DFT (PBEsol) predicts that LiAlFe₄Se₈ in F4̄3m (in the unit cell of LiAlCo₄Se₈) has a DOS within ~0.4 eV of EF of 0.792 states/eV per atom, a spin polarization P close to the Fermi level of -62.17 % and a largest on-site spin moment of 0.940 μB.

DFT (PBE) predicts that SnSi₄Ge₅ in R3m (-2% isotropic strain within the (112̄0) plane) has a lattice constant a of 3.993 Å, a c lattice constant of 48.75 Å, a theoretical density of 4.330 g/cm^3, an average nearest-neighbor distance ⟨dNN⟩ of 2.418 Å, a min. Sn–1NN distance of 2.553 Å and a d_max from Sn to its first coordination shell of 2.577 Å.